Simulation summary

phonons alone in r2SCAN, at 300 K predicts that Th4GeAs3 [Cmmm, #65] has a mean free path of conduction electrons at 300 K with the r2SCAN meta-GGA of 8.4 nm.
strained cells' levels (r2SCAN, without spin-orbit coupling) predicts that Sc2GeI2 [R-3m, #166] has a valence-band deformation potential of 2.2 eV.